{"formula": "tetragonal Sn2CdBeAs4", "sg": "I-42m, #121", "case": "neutral beryllium vacancy, 32-site supercell, all Δμ = 0 relative to the elemental phases", "xc": "PET-OMat-S (machine-learned potential)", "formation enthalpy [eV]": 1.67}
{"formula": "monoclinic W13TaTi4", "sg": "Cm, #8", "case": "dopants far apart", "xc": "SCAN", "electronic DOS in a window of about ±0.4 eV centered on the Fermi energy [states/eV per atom]": 0.747}
{"formula": "tetragonal Sn4Au3AgLa2", "sg": "P-4m2, #115", "xc": "DFT-r2SCAN", "lattice parameter a [angstrom]": 4.646, "c [angstrom]": 11.35}
{"formula": "(100)-oriented tetragonal Zn5S4Se surface", "sg": "I-4m2, #119", "case": "5.7 Å slab", "xc": "DFT-HSE06", "electron affinity (EA) [eV]": 3.21}
{"formula": "trigonal PtSSe", "sg": "P-3m1, #164", "case": "two-dimensional crystal, 3 monolayers", "xc": "r2SCAN+rVV10", "remark": "doubtful", "electron affinity (EA) [eV]": 4.48}
{"formula": "(101)-oriented tetragonal Al4V2Y surface", "sg": "I4/mmm, #139", "case": "8.2 Å slab", "xc": "SOGGA", "vacuum work function [eV]": 4.53}
{"formula": "MnFe2Co2", "sg": "P3m1", "case": "Al substituting for Co (site 4 of 4), 6.25% Al", "xc": "DFT-r2SCAN", "electronic DOS in a window of about ±0.4 eV centered on the Fermi energy [states/eV per atom]": 1.135, "spin polarization P close to the Fermi level [%]": -38.75, "total spin moment per cell [μ_B]": 87.44, "maximum atom-resolved spin moment [μ_B]": 2.764}
{"formula": "monoclinic V2MgO6", "sg": "C2/m, #12", "case": "neutral magnesium vacancy, 54-atom host supercell", "xc": "DFT-r2SCAN", "average outward displacement of the defect's nearest neighbors [angstrom]": 0.211, "maximum change in position of a host atom [angstrom]": 0.385}
{"formula": "(100)-oriented tetragonal Bi3La surface", "sg": "I4/mmm, #139", "case": "7.1 Å slab", "xc": "LDA (VWN)", "remark": "doubtful", "electronic DOS in a window of about ±0.2 eV centered on the Fermi energy [states/eV per atom]": 0.731}
{"formula": "BaHSeI", "sg": "Cmc21", "xc": "r2SCAN+D3(BJ)", "computed energy band gap [eV]": 3.71}
{"formula": "tetragonal AlAu2Ti5", "sg": "I4/mmm, #139", "xc": "MGGAC", "electronic DOS in a window of about ±0.4 eV centered on the Fermi energy [states/eV per atom]": 0.946}
{"formula": "SnGe15", "sg": "Cm", "case": "neutral Li interstitial, 48-atom cell, Sn-rich", "xc": "PET-OMAD-S (machine-learned potential)", "formation enthalpy [eV]": -0.21}
{"formula": "triclinic Ti3Se", "sg": "P1, #1", "case": "substitutional sulfur on the selenium site, 1 out of 8", "xc": "optPBE-vdW", "remark": "doubtful: it includes the strain energy of another functional's geometry", "substitution energy E_sub [eV]": -0.92}
{"formula": "hexagonal AlLaGe", "sg": "P63/mmc, #194", "case": "neutral lanthanum vacancy (site 2 of 2), 48-atom host supercell", "xc": "DFT-r2SCAN", "electronic DOS in a window of about ±0.4 eV centered on the Fermi energy [states/eV per atom]": 0.298}
{"formula": "(100)-oriented tetragonal AlPt8 surface", "sg": "I4/mmm, #139", "case": "4.1 Å slab", "xc": "DFT-PBEsol", "specific surface energy [J/m2]": 2.50}
{"formula": "(100)-oriented tetragonal AlCu2LaMg surface", "sg": "I-4m2, #119", "case": "4.1 Å slab", "xc": "DFT-PBEsol", "computed energy band gap [eV]": 0.00}
{"formula": "monoclinic CaSr3O12", "sg": "C2, #5", "xc": "MACE-MPA-0 (machine-learned potential)", "heat of formation [eV/atom]": -1.60}
{"formula": "(100)-oriented tetragonal Zr5Mg4 surface", "sg": "I4/mmm, #139", "case": "14.1 Å slab", "xc": "HSE12s", "remark": "doubtful: it includes the strain energy of another functional's geometry", "specific surface energy [J/m2]": 1.55}
{"formula": "orthorhombic Al6Cu3Ni2Co", "sg": "Cmmm, #65", "case": "substitutional cadmium on the aluminum site (8-fold site), Cd doping level: 8.33%", "xc": "DFT-r2SCAN", "electronic DOS in a window of about ±0.4 eV centered on the Fermi energy [states/eV per atom]": 0.292, "spin polarization P close to the Fermi level [%]": -5.19, "total spin moment per cell [μ_B]": 1.27, "maximum atom-resolved spin moment [μ_B]": 0.706}
{"formula": "LaPtGa3", "sg": "I4mm", "case": "(100) surface, 4.3 Å film", "xc": "HISS", "remark": "doubtful: it includes the strain energy of another functional's geometry", "specific surface energy [J/m2]": 1.31}
{"formula": "trigonal NiNaO6I", "sg": "P312, #149", "case": "neutral oxygen vacancy, 27-atom host supercell", "xc": "DFT (LDA)", "computed width of the largest electronic gap close to EF [eV]": 0.417, "computed energy gap between occupied and unoccupied states [eV]": 0.417}
{"formula": "BiSrNa", "case": "thin (10-10)-oriented layer, thickness ≈ 7 Å, indices referred to the ordered cell", "xc": "DFT-PBEsol", "electron affinity (EA) [eV]": 2.98}
{"formula": "(010)-oriented orthorhombic Al6Cu5Rh surface", "sg": "Cmmm, #65", "case": "6.3 Å slab", "xc": "optB88-vdW", "remark": "doubtful", "electronic DOS in a window of about ±0.2 eV centered on the Fermi energy [states/eV per atom]": 0.289}
{"formula": "Zr2NbAg", "sg": "P4/mmm", "case": "(110) surface, 7.2 Å film", "xc": "DFT-r2SCAN", "specific surface energy [J/m2]": 1.78}
{"formula": "hexagonal Ga4Pt6CaSr", "sg": "P6/mmm, #191", "xc": "DFT-PBEsol", "G_VRH [GPa]": 72.44, "Young's modulus (Voigt–Reuss–Hill average) [GPa]": 186.9, "second-order elastic constant C11 [GPa]": 238.8, "second-order elastic constant C12 [GPa]": 80.39, "second-order elastic constant C13 [GPa]": 105.9, "second-order elastic constant C33 [GPa]": 283.9}
{"formula": "monoclinic Ni2Hf3SiGe3", "sg": "Cm, #8", "xc": "DFT-PBEsol", "electronic DOS in a window of about ±0.4 eV centered on the Fermi energy [states/eV per atom]": 0.382, "energy relative to the composition-weighted average of Hf3Ni2Si4 and Hf3Ni2Ge4 in their C2/m forms [meV per atom]": 2.927}
{"formula": "tetragonal Zn2Rh4HfMg", "sg": "P4/mmm, #123", "case": "neutral zinc vacancy (site 2 of 2), 32-site supercell, all Δμ = 0 relative to the elemental phases", "xc": "DFT-PBEsol", "formation enthalpy [eV]": 3.10}
{"formula": "K2SrSnBr6", "sg": "R3", "xc": "SevenNet-l3i5 (machine-learned potential)", "B0 [GPa]": 17}
{"formula": "NbRu3Ge2", "sg": "P4/mmm", "case": "(110) surface, 6.3 Å film", "xc": "DFT-PBEsol", "electronic DOS in a window of about ±0.2 eV centered on the Fermi energy [states/eV per atom]": 0.492}
{"formula": "cubic AuLaCaGe", "sg": "F-43m, #216", "case": "neutral boron interstitial, 32-site supercell, all Δμ = 0 relative to the elemental phases", "xc": "PET-OMAD-S (machine-learned potential)", "formation enthalpy [eV]": 1.46}
{"formula": "Tl2CO3", "sg": "C2/m", "case": "neutral Tl vacancy (4-fold site), 36-atom cell", "xc": "mTASK", "total spin moment per cell [μ_B]": 0.999, "maximum atom-resolved spin moment [μ_B]": 0.325}
{"formula": "(110)-oriented orthorhombic Mo3VNb surface", "sg": "Cmcm, #63", "case": "8.5 Å slab", "xc": "DFT-PBEsol", "vacuum work function [eV]": 4.29}